compound	space group	system	theory	remark	result
Mg3BN3	P4/mmm	-	rSCAN	doubtful	hole conductivity effective mass (directional harmonic mean) 0.819 m_0
BeSTeZn	No. 6	-	r2SCAN	doubtful	hole conductivity effective mass (directional harmonic mean) 0.494 m_0
Li2Sr2BrCl5	P1	-	r2SCAN	doubtful: two programs disagree under PBEsol	hole conductivity effective mass (directional harmonic mean) 2.166 m_0
scandium aluminum nitride ScAlN2	No. 160	in the GaAlN2 lattice	LDA	doubtful	hole conductivity effective mass (directional harmonic mean) 3.001 m_0
scandium yttrium nitride ScYN2	No. 59	-	r2SCAN	-	hole conductivity effective mass (directional harmonic mean) 0.369 m_0
lutetium tungsten nitride LuWN3	No. 11	-	r2SCAN	-	hole conductivity effective mass (directional harmonic mean) 0.731 m_0; isotropic shear modulus μ (Hill approximation) 46.77 GPa; isotropic Young's modulus in the Voigt–Reuss–Hill (VRH) scheme 119.2 GPa; Hill-averaged Poisson ratio 0.274; polycrystalline P-wave velocity 4.075 km s⁻¹
cadmium thorium bromide CdThBr6	No. 12	-	LDA (VWN)	-	hole conductivity effective mass (directional harmonic mean) 1.669 m_0
zinc cadmium hafnium oxide ZnCdHfO4	No. 38	-	r2SCAN+D3(BJ)-ATM	doubtful	hole conductivity effective mass (directional harmonic mean) 1.714 m_0
F4La3LuS4	No. 44	-	r2SCAN-L	-	hole conductivity effective mass (directional harmonic mean) 0.587 m_0; energy relative to the composition-weighted average of LaSF and LuSF in their P63/mmc forms 19.99 meV/atom
HfS6Se4Sn4	No. 156	-	SOGGA	doubtful: the gap is so narrow that the bands may be inverted	hole conductivity effective mass (directional harmonic mean) 0.248 m_0
zirconium tantalum niobium oxide Zr2Ta3Nb3O12	No. 1	-	MS1	-	hole conductivity effective mass (directional harmonic mean) 2.437 m_0; energy relative to the composition-weighted average of ZrNb3O6 and ZrTa3O6 in their R-3 forms -3.238 meV/atom
InGaAlAs3	Pmm2	-	PBEsol+D3(BJ)	-	hole conductivity effective mass (directional harmonic mean) 0.090 m_0